Simulation summary

compound & system & method & remark & quadrupole coupling C_Q of ¹⁷O [MHz] \\
\hline
amorphous InGaZnO4 & O atom (bonded to 1 In and 2 Ga at 1.81 to 2.25 Å), defect-free, quenched sample 5 & HSE06 on r2SCAN geometries & such values missed their lab check; a learned potential made the glass & 5.76 \\